First-principles data

With ωB97M-V/SMD//B3LYP-D4 with no outer waters, we obtain for the aqueous equilibrium [Ni(H2O)6]²⁺ + C2H3O2⁻ ⇌ [Ni(C2H3O2)(H2O)5]⁺ + H2O (ligand, in any protonation state: acetate) (remark: this method missed its lab check; the method's mean absolute error on like measurements is 8.1 log units) a log10 of the binding constant at 25 °C of 8.0 and a standard Gibbs energy of reaction at 25 °C of -45.8 kJ/mol.

With DLPNO-CCSD(T)/CBS//B3LYP-D4 plus ωB97M-V/SMD solvation with no outer waters, we obtain for the aqueous reaction of [Cu(H2O)4]⁺ with N2H4 to form [Cu(N2H4)(H2O)2]⁺ and 2 H2O (ligand, in any protonation state: hydrazine) (remark: the same calculation in ωB97M-V/SMD missed its lab check; the method's mean absolute error on like measurements is 9.5 log units) a log10 of the binding constant at 25 °C of 9.8.

With DLPNO-CCSD(T)/CBS//B3LYP-D4 plus ωB97M-V/SMD solvation with no outer waters, we obtain for [Ga(H2O)6]³⁺(aq) + F⁻(aq) ⇌ [GaF(H2O)5]²⁺(aq) + H2O (remark: the same calculation in ωB97M-V/SMD missed its lab check; the method's mean absolute error on like measurements is 9.5 log units) a log10 of the binding constant at 25 °C of 25.7.

Calculations on the aqueous equilibrium [In(H2O)6]³⁺ + CH4N2O ⇌ [In(CH4N2O)(H2O)5]³⁺ + H2O (ligand, in any protonation state: urea) with ωB97M-V/SMD//B3LYP-D4 with no outer waters (remark: this method missed its lab check; the method's mean absolute error on like measurements is 8.1 log units) yield a log10 of the binding constant at 25 °C of 2.1 and a standard Gibbs energy of reaction at 25 °C of -12.0 kJ/mol.

With ωB97M-V/SMD//B3LYP-D4 with 12 explicit outer waters plus a DLPNO-CCSD(T) correction found without them, we obtain for [AuI(H2O)] + I⁻ = [AuI2]⁻ + H2O in water (remark: the same calculation in ωB97M-V/SMD missed its lab check; the method's mean absolute error on like measurements is 2.3 log units) a log10 of the binding constant at 25 °C of 11.7.

Calculations on the aqueous equilibrium [Ni(H2O)6]²⁺ + C2H4NO2⁻ ⇌ [Ni(C2H4NO2)(H2O)4]⁺ + 2 H2O (ligand, in any protonation state: acetohydroxamate) with LC-ωPBE-D3(BJ)/SMD//B3LYP-D4 with no outer waters (remark: the same calculation in ωB97M-V/SMD missed its lab check; the method's mean absolute error on like measurements is 8.8 log units; a structure keeps a stray imaginary mode) yield a log10 of the binding constant at 25 °C of 18.0.

With r2SCAN-D4/SMD//B3LYP-D4 with no outer waters, we obtain for the reaction [Fe(CN)3(H2O)3] + CN⁻ ⇌ [Fe(CN)4(H2O)2]⁻ + H2O in aqueous solution (ligand, in any protonation state: cyanide) (remark: the same calculation in ωB97M-V/SMD missed its lab check; the method's mean absolute error on like measurements is 8.8 log units) a log10 of the binding constant at 25 °C of 15.8.

Calculations on the aqueous equilibrium [Cu(H2O)6]²⁺ + HPO4²⁻ ⇌ [Cu(HPO4)(H2O)4] + 2 H2O (ligand, in any protonation state: phosphate) with ωB97M-V/SMD//B3LYP-D4 with 12 explicit outer waters (remark: this method missed its lab check; the method's mean absolute error on like measurements is 1.8 log units) yield a log10 of the binding constant at 25 °C of 6.8 and a standard Gibbs energy of reaction at 25 °C of -38.7 kJ/mol.

Calculations on the aqueous equilibrium [In(H2O)6]³⁺ + P2O7⁴⁻ ⇌ [In(HP2O7)(OH)(H2O)3]⁻ + 2 H2O (ligand, in any protonation state: pyrophosphate) with r2SCAN-D4/SMD//B3LYP-D4 with 12 explicit outer waters (remark: the same calculation in ωB97M-V/SMD missed its lab check; the method's mean absolute error on like measurements is 1.9 log units) yield a log10 of the binding constant at 25 °C of 13.1.

Calculations on the ligand exchange [Cd(H2O)7]²⁺ + C2H6O7P2²⁻ ⇄ [Cd(C2H6O7P2)(H2O)4]⁰ + 3 H2O in aqueous medium (ligand, in any protonation state: 1-hydroxyethane-1,1-diphosphonate) with r2SCAN-D4/SMD//B3LYP-D4 with no outer waters (remark: the same calculation in ωB97M-V/SMD missed its lab check; the method's mean absolute error on like measurements is 8.8 log units) yield a log10 of the binding constant at 25 °C of 14.4.

Calculations on the aqueous complexation reaction [In(H2O)6]³⁺ + C5H7O2⁻ = [In(C5H7O2)(H2O)4]²⁺ + 2 H2O (ligand, in any protonation state: acetylacetonate) with ωB97M-V/SMD//B3LYP-D4 with no outer waters (remark: this method missed its lab check; the method's mean absolute error on like measurements is 8.1 log units; a structure keeps a stray imaginary mode) yield a log10 of the binding constant at 25 °C of 20.3 and a standard Gibbs energy of reaction at 25 °C of -116.1 kJ/mol.

With ωB97M-V/SMD//B3LYP-D4 with no outer waters, we obtain for the aqueous equilibrium [Cu(H2O)6]²⁺ + C10H12N2O8⁴⁻ ⇌ [Cu(C10H12N2O8)]²⁻ + 6 H2O (ligand, in any protonation state: ethylenediaminetetraacetate) (remark: this method missed its lab check; the method's mean absolute error on like measurements is 8.1 log units) a log10 of the binding constant at 25 °C of 49.0 and a standard Gibbs energy of reaction at 25 °C of -279.8 kJ/mol.

Calculations on the reaction [Cu(C2H8N2)(H2O)3]²⁺ + C2H8N2 ⇌ [Cu(C2H8N2)2(H2O)]²⁺ + 2 H2O in aqueous solution (ligand, in any protonation state: ethylenediamine) with r2SCAN-D4/SMD//B3LYP-D4 with 12 explicit outer waters (remark: the same calculation in ωB97M-V/SMD missed its lab check; the method's mean absolute error on like measurements is 1.9 log units; a structure keeps a stray imaginary mode) yield a log10 of the binding constant at 25 °C of 10.6.

Calculations on the aqueous equilibrium [Bi(H2O)8]³⁺ + F⁻ ⇌ [BiF(H2O)7]²⁺ + H2O with r2SCAN-D4/SMD//B3LYP-D4 with 12 explicit outer waters (remark: the same calculation in ωB97M-V/SMD missed its lab check; the method's mean absolute error on like measurements is 1.9 log units) yield a log10 of the binding constant at 25 °C of 3.6.

Calculations on the aqueous equilibrium [ScF2(H2O)4]⁺ + F⁻ ⇌ [ScF3(H2O)3] + H2O with r2SCAN-D4/SMD//B3LYP-D4 with 12 explicit outer waters (remark: the same calculation in ωB97M-V/SMD missed its lab check; the method's mean absolute error on like measurements is 1.9 log units) yield a log10 of the binding constant at 25 °C of 1.2.

With ωB97M-V/C-PCM//B3LYP-D4 with no outer waters, we obtain for the reaction of the [Cu(H2O)4]⁺ cation with the C5H7NO4²⁻ dianion in water to produce [Cu(C5H7NO4)(H2O)]⁻ plus 3 H2O (ligand, in any protonation state: L-glutamate) (remark: the same calculation in ωB97M-V/SMD missed its lab check) a log10 of the binding constant at 25 °C of 16.3.